Simulation summary

## ZrHf2S4Se2 in P3m1
r2SCAN+rVV10 results
hole effective mass mh* harmonically averaged over directions: 0.333 m_e

## Al2Ir in P4/mmm, under biaxial strain of +3% in the (001) plane
PBE results
cell length a: 4.419 Å
c lattice constant: 2.787 Å
density: 7.512 g/cc
average nearest-neighbor distance: 2.612 Å
shortest Ir–X distance (X in the first shell): 2.612 Å
longest Ir bond length in the first coordination shell: 2.787 Å

## Al2Cu2Ag in R3m
PBEsol results
DOS near EF (about ±0.2 eV): 0.307 states/eV per atom
Drude plasma energy ħω_p averaged over directions: 7.046 eV
ħω_p,ab: 7.046 eV
free-carrier plasma energy in the c direction: 7.046 eV
mean ρ0 × λ over crystal directions: 9.999 10⁻¹⁶ Ω m²
ρ0λ within the basal plane: 9.365 10⁻¹⁶ Ω m²

## ScBiAu2O4 in P-3m1, +1.5% (0001) biaxial strain, out-of-plane dimension fixed
r2SCAN results
strain energy Es: 4.191 meV/atom
average in-plane stress (σxx + σyy)/2 (tensile > 0): 3.072 GPa